| compound | symmetry | system | theory | result |
|---|---|---|---|---|
| Pb2SnTiO6 | Fm-3m | at 1.5 GPa | PBEsol | lattice constant a 7.969 Å; density 8.884 g/cm³; mean distance to the nearest neighbour 2.128 Å; shortest distance from Sn to its first shell of neighbours 2.041 Å; longest distance from Sn to its first shell of neighbours 2.041 Å; change in volume -0.826 % |
| orthorhombic TiVSi4 | F222 | under biaxial strain of -3.6% in the (100) plane | PET-OMat-S (machine-learned potential) | volume 12.7 Å³/atom |